Calculated properties

r2SCAN+rVV10 predicts that Ga1 Na1 Te2 in I4/mcm, no. 140 has a lowest optical phonon frequency ω_opt(Γ) of 65 cm-1, a highest zone-centre vibrational frequency including the LO shift of 233 cm-1 and an average frequency of the IR-active modes of 92 cm-1. rev-vdW-DF2 gives BiCdI2 in R-3m an enthalpy of formation of -0.40 eV/atom. r2SCAN predicts that O3 Sb1 Th2 in I4/mmm, no. 139 has a cell volume per atom of 19.1 Å^3/atom. r2SCAN predicts that Be1 Cu1 Si1 in P4/nmm, no. 129 has a r2SCAN electron-phonon resistivity at 300 K in the lowest-resistivity direction of 6.60 μΩ-cm, a ρ_max/ρ_min over crystal directions in r2SCAN of 2.04, a phonon-limited resistivity at 77 K from the Ziman formula (r2SCAN) of 1.01 μΩ-cm, a relative temperature coefficient of the electron-phonon resistivity, d(ln ρ)/dT, at 300 K of 0.40 % per K, a Drude relaxation time at 300 K (r2SCAN) of 9.6 fs and a ħω_p (r²SCAN) of 8.02 eV. r2SCAN gives Bi1 Cs2 O6 Re1 in Cm, no. 8 an ε_inf of 3.01, a lowest optical phonon frequency ω_opt(Γ) of -52 cm-1 and a highest zone-centre vibrational frequency including the LO shift of 1012 cm-1. PBEsol predicts that Fe4ZnB4 in Pmmn has a direction-averaged CLTE (PBEsol, full QHA, T = 300 K) of 10.2 10⁻⁶/K and a fraction of the positive contribution to thermal expansion canceled by modes with negative Grüneisen parameters at 300 K (PBEsol) of 0.0 %. r2SCAN gives Ge1 Sb3 Zr2 in P-4m2, no. 115 a density of 7.56 g/cm^3, a formation energy with respect to competing phases of -2 meV/atom, an energy of cohesion of 4.46 eV/atom and a DOS(EF) of 0.31 per eV per atom. r2SCAN gives Te1 Zr3 in I-4, no. 82 an enthalpy of formation of -0.58 eV/atom. r2SCAN+rVV10 predicts that FrLi(N3)2 in I-42d has a dn_avg/dP of 30.36 10⁻³ per GPa, a maximum acousto-optic figure of merit M2 for longitudinal waves of 51.1 10⁻¹⁵ s³/kg and a max. Brillouin FOM (n⁷p²/ρv) of 599.9 10⁻⁹ m² s/kg. r2SCAN+D3 predicts that Hg(NH2)Cl (ammoniated mercury) in Pmma, no. 51 has a density of 5.58 g/cm^3 and a formation energy with respect to competing phases of 123 meV/atom. As measured, Hg(NH2)Cl (Pmm2) has a density of 5.56 g/cm³ (X-ray density, X-ray powder diffraction). r2SCAN+rVV10 gives Ga1 Mo3 Te3 in P6_3/m, no. 176 a net spin moment of 0.00 μB/atom. PBEsol gives BaLaAu2Sb2 in P-6m2 a cell volume per atom of 28.1 Å^3/atom.